Simulation summary

* L12 Pt$_{3}$Cd: LDA lowest zone-centre optic mode frequency (negative when imaginary) 117.7 cm-1
* Al$_{2}$B$_{3}$As$_{3}$Sb$_{2}$ (space group No. 44): HISS average volume per atom 18.8 Å³/atom
* ZrCu$_{2}$Ga (space group No. 225), -2.25% uniaxial strain along [111]: PBEsol (remark: without LO-TO splitting) ω$_{max}$(Γ) 223 cm-1
* YScIn$_{2}$N$_{4}$ (space group No. 25): PBEsol lowest zone-centre optic mode frequency (negative when imaginary) 97.40 cm-1, average high-frequency dielectric constant 9.379, directionally averaged long-wavelength refractive index 3.062
* SrCaNCl (space group No. 166): PBEsol G$_{Hill}$ 35.74 GPa, isotropic Young's modulus in the Voigt–Reuss–Hill (VRH) scheme 88.97 GPa, energy difference ΔE with respect to the P63mc phase -4.39 meV/atom, Poisson's ratio (Hill) 0.245, longitudinal wave speed c$_{L}$ in a polycrystal 5.407 km/s
* Sr2Pd3Ge (space group R-3m): PBEsol+SOC DOS within ~0.2 eV of E$_{F}$ 0.467 states/eV per atom
* Sc$_{2}$NiAs (space group No. 38): PET-OMat-S (machine-learned potential) enthalpy of formation -0.91 eV atom⁻¹
* Sr$_{2}$AgSi (space group No. 38): MACE-MPA-0 (machine-learned potential) (remark: doubtful: it relaxed to a cell whose proportions differ from the given one's by over 8%; without LO-TO splitting) ω$_{max}$(Γ) 222 cm-1
* NiLuZn (space group No. 189): AM05 DOS within ~0.2 eV of E$_{F}$ 0.800 states/eV per atom
* L21 VRu$_{2}$Si, at 7.5 GPa: PBEsol (remark: not the ground state) lowest zone-centre optic mode frequency (negative when imaginary) 251.1 cm-1
* TaAu (space group No. 129): r2SCAN DOS within ~0.2 eV of E$_{F}$ 1.007 states/eV per atom, average v$_{F}$ 3.032 10⁵ m/s
* CuWSe4 (space group P2/c): r2SCAN average volume per atom 21.3 Å³/atom